RuCu$_2$ intermetallic (P-3m1, No. 164), lattice parameters set to NiCu$_2$ values by HSE06 hybrid DFT -> density of states within about 0.2 eV of the Fermi level 0.436 states/eV per atom, mean Fermi velocity 7.445 10⁵ m/s
Li$_2$InScSSe$_3$ (P1, No. 1) by DFT-LDA -> electron effective mass 0.80 m_e